Calculated properties

At the r2SCAN level, platinum monosilicide (P213) shows a root-mean-square Fermi speed ⟨v_F²⟩^(1/2) of 2.79 10⁵ m/s, a plasma frequency along the a axis of 1.14 eV, a Drude plasma frequency for E ∥ b of 1.14 eV and a c-axis plasma frequency of 1.14 eV.

According to PBEsol, with the gap widened to HSE06's, ZrCuSiAs-type LaZnAsO has a high-frequency dielectric constant with the band gap corrected to the HSE06 value of 8.9 and a static dielectric constant with the band gap corrected to the HSE06 value of 26.4.

At the Meep, on r²SCAN level, SrAgGe2 (Pnma) shows a WGP extinction ratio at 365 nm of 31.3 dB and a TM transmittance of the wire-grid polarizer at 365 nm of 65 %.

According to PBEsol, Mg3ZnTe4 (P-43m) (temperature: 300) has a lattice thermal conductivity along the most conductive direction at 300 K from the Boltzmann transport equation with PBEsol of 8.32 W m-1 K-1, an average lattice thermal conductivity of the isotopically pure crystal at 300 K (BTE, PBEsol) of 8.58 W m-1 K-1, a proportion of heat-carrying phonon scattering caused by 4-phonon interactions at 300 K (Peierls-Boltzmann equation, DFT-PBEsol) of 20.7 %, a phonon mean free path at 50% cumulative lattice thermal conductivity at 300 K (BTE, PBEsol) of 186.1 nm, a κ_lat (a axis, 300 K, PBEsol BTE) of 8.32 W m-1 K-1 and a PBEsol phonon thermal conductivity in the b direction at 300 K from Boltzmann transport theory of 8.32 W m-1 K-1.

At the r²SCAN, with independent particles level, Heusler Co2FeGe (Fm-3m) shows an optical constant k of the film at 248 nm of 1.80 and an index of refraction of the film at 248 nm of 2.14.

According to r2SCAN, ScPtIn (P-62m) has an electrical resistivity of a square nanowire 8 nm wide at 300 K (r2SCAN) of 36.9 μΩ cm.

At the r2SCAN level, Chevrel-phase Mo3S4 shows a net magnetic moment μ of 0.00 Bohr magnetons per atom.

According to HSE06, Ti3SnO8 (Immm) has a net magnetic moment μ of 0.00 Bohr magnetons per atom.

At the r2SCAN level, the (102) face of Ag2AlBS4 (I-4) shows an E_surf of 0.48 J/m2.

At the r²SCAN+U level, CaVSi2O6 (C2/c) shows a ρ_calc of 3.57 g/cm³ and an energy relative to the most stable decomposition products of -10 meV/atom.

According to r²SCAN+rVV10, CeMg2Si2-type BaPd2As2 has a shear modulus G of 32 GPa and a tensile modulus of 81 GPa.

According to r2SCAN, CuZn2GaTe4 (I-42m) has a shear modulus G of 27 GPa and a tensile modulus of 68 GPa.

According to r2SCAN, Cr3SiB4 (Pmmm) has a lowest zone-center optical phonon frequency of 183 cm-1 and an ω_max(Γ) without LO-TO splitting of 939 cm-1.

At the r²SCAN+U level, the (10-10) surface of BaSrMn2O6 (P63/mmc) shows an E_surf of 1.01 J/m2.

According to r2SCAN, La3Sb5O12 (I-43m) has an electronic dielectric permittivity εel (r2SCAN meta-GGA) of 4.46.

At the r2SCAN level, Ti3V (Cmcm) shows a B0 of 114 GPa.

At the r2SCAN level, rutile TiO2 (P42/mnm) shows a TDDFT absorption depth at 30.4 nm of 11.5 nm, a TDDFT absorption depth at 58.4 nm of 7.8 nm, a TD-DFT reflectivity R at λ = 30.4 nm of 1.1 % and a TD-DFT reflectivity R at λ = 58.4 nm of 8.1 %.

At the HSE06 level, CuGaSiSe4 (I-4) shows a calculated Eg (direct) of 2.66 eV, a calculated band gap in the presence of spin-orbit coupling of 2.57 eV, a ρ_calc of 4.80 g/cm³ and an energy relative to the most stable decomposition products of 18 meV/atom. In experiments on CuGaSiSe4 (tetragonal), the density is 4.74 g/cm³.

According to r2SCAN, lanthanum tantalum oxynitride (Fmmm) has a net magnetic moment μ of 0.00 Bohr magnetons per atom.

At the r2SCAN level, phenacite (beryllium orthosilicate) shows a lattice thermal conductivity along the a axis at 300 K from the Boltzmann transport equation with r2SCAN of 50.13 W m-1 K-1, a r2SCAN lattice thermal conductivity κL in the b direction at 300 K from the phonon Boltzmann equation of 50.13 W m-1 K-1, a phonon thermal conductivity along the c axis at 300 K from r2SCAN Boltzmann transport calculations of 80.45 W m-1 K-1, a phonon MFP at 50% of cumulative κL at 300 K from the Boltzmann transport equation with r2SCAN of 166.6 nm, an average LTC at 300 K excluding isotope scattering, from r2SCAN Boltzmann transport calculations of 60.74 W m-1 K-1 and a Γ_4ph/Γ_total of heat-carrying phonons at 300 K (r2SCAN, BTE) of 2.6 %.

According to r2SCAN, CuRh2Te4 (C2/m) has a ΔEf of -0.35 eV atom⁻¹.

At the r2SCAN level, Nb2Cu (Fmmm) shows a calculated bandgap of 0.00 eV.

At the r²SCAN, harmonic level, Sr3BiN (Pm-3m) shows a r2SCAN frequency of the lowest optical mode at Γ (negative values denote imaginary frequencies) of 72 cm-1, an ω_max(Γ) (r2SCAN, no LO-TO splitting) of 236 cm-1, a lowest cell-doubling phonon frequency (r2SCAN, negative if imaginary) of 37 cm-1, a max. imag. phonon freq. (r2SCAN, listed as negative, 0 if none) of 0 cm-1, a highest phonon frequency calculated with r2SCAN of 407 cm-1 and a first moment of the normalized r2SCAN phonon density of states of 142 cm-1.

According to r2SCAN, BaMg3GeN4 (Cm) has a B0 of 113 GPa.

According to r2SCAN, the (10-14) surface of Zr2CN (R-3m) has a work function φ of 2.75 eV.

At the r2SCAN level, BaInSn (P3m1) shows a net magnetic moment μ of 0.00 Bohr magnetons per atom.

According to r²SCAN+rVV10, Mg4Hg3Ga (P4/mmm) has a B0 of 58 GPa.

According to r²SCAN+rVV10, the (0001) surface of PbSiO3 (R-3) has an E_surf of 0.13 J/m2.

At the HSE06 level, melilite-type Ho2Be2SiO7 (remark: 4f levels left out) shows a calculated Eg (direct) of 6.92 eV.

At the r²SCAN with independent particles and r²SCANh's gap, where absorption reaches 1 per μm level, Sr3CdO4 (Pm-3m) (gap: own, wavelength: 589, thickness: 500) (remark: by direct transitions alone, 0.46 eV above the indirect gap) shows a threshold energy hν for an absorption coefficient of 1 per micron of 2.30 eV.

At the r2SCAN level, Ti4TaIr (C2/m) shows a B0 of 163 GPa.

At the HSEsol level, Tl2SeCl4 (P4/mmm) shows a ΔEf of -0.71 eV atom⁻¹.